First-principles data

triclinic Sn<sub>3</sub>Pb<sub>3</sub>Se<sub>4</sub>S<sub>2</sub> (space group P1, no. 1) was studied in rVV10, where its V/N equals 29.4 Å³ per atom.

trigonal GaIn<sub>2</sub>Te<sub>2</sub>Se (space group P-3m1, no. 164) ((11-20) in-plane biaxial strain of -1.5%) was studied in LDA, where its V/N equals 24.7 Å³ per atom.

Within PET-MAD-S 1.6 (machine-learned potential), tetragonal Cu<sub>3</sub>IrMg<sub>4</sub> (space group P4/mmm, no. 123) is found to have a V/N of 14.9 Å³ per atom.

Within r2SCAN+rVV10, tetragonal Cu<sub>2</sub>HfCa (space group P4/mmm, no. 123) is found to have a V/N of 18.9 Å³ per atom.

Within LDA, rhombohedral Sn<sub>2</sub>Te<sub>3</sub> (space group R-3m, no. 166) is found to have a V/N of 30.3 Å³ per atom.

Within LDA, trigonal ordered MgS<sub>0.5</sub>Te<sub>0.5</sub> (space group P3m1, no. 156) (-1% uniaxial strain parallel to [0001]) is found to have a V/N of 26.6 Å³ per atom.

Within r2SCAN+D3(BJ), LiNbO3-type zinc tin trioxide (space group R3c, no. 161) is found to have a V/N of 11.1 Å³ per atom.

orthorhombic AlGaNAs (space group P222<sub>1</sub>, no. 17) ((010) in-plane biaxial strain of -2%) was studied in PET-OMat-S (machine-learned potential), where its V/N equals 16.2 Å³ per atom.

tetragonal ordered InP<sub>0.8</sub>Sb<sub>0.2</sub> (space group I-4, no. 82) was studied in PET-OMat-S (machine-learned potential), where its V/N equals 28.2 Å³ per atom.

monoclinic Mo<sub>5</sub>W (space group C2/m, no. 12) was studied in HSE12s, where its V/N equals 15.4 Å³ per atom.

Within PBEsol, rhombohedral Sn<sub>3</sub>AsO<sub>4</sub>F<sub>3</sub> (space group R3, no. 146) is found to have a V/N of 18.1 Å³ per atom.

Within MS0, HfNb (space group Fd-3m) is found to have a V/N of 19.3 Å³ per atom.